We ran HSE06 on Te on Si's site in diamond cubic Si in Fd-3m (charge +1, spin 1/2, about Td symmetry, nucleus: Si with 4 Si at 2.36 Å, 4.49 Å from the atom with the most spin, mean of 6 alike) (remark: probably depends on the cell's size; sensitive to the k-mesh) and found that its net spin on the atom (in its Voronoi cell) is 0.001 electrons and its net s spin on the atom (in its PAW sphere) is 0.002 electrons.

When interstitial C adjacent to interstitial C in 4H-SiC in P63mc, no. 186 (4H polytype, charge +1, spin 1/2, about Cs symmetry, nucleus: C with 1 C at 1.43 Å and 3 Si at 1.83 to 1.86 Å, 2.38 Å from the atom with the most spin) is calculated with r²SCAN on HSE06 geometries, the net spin on the atom (in its Voronoi cell) is 0.082 electrons.